(111)-oriented TiN with O on every N site of the next growth layer and H attached to one of every three such O atoms, surface O atom (bonded to 3 Ti; accepting an H bond from N; 0.1 Å below the adsorbate-free surface's top heavy atom; one of 3 alike) beside reacted Mo(NMe2)4 (turned into C8H27MoN4 (with H3 from the slab, on O)), adsorption density 1.08 nm⁻²; r2SCAN+rVV10 (remark: an idealized termination; other products may be lower); minimum bond distance r_min(O–Ti): 1.96 Å; length of the longest oxygen–titanium bond: 2.00 Å; H···acceptor distance of the hydrogen bond accepted from N: 1.78 Å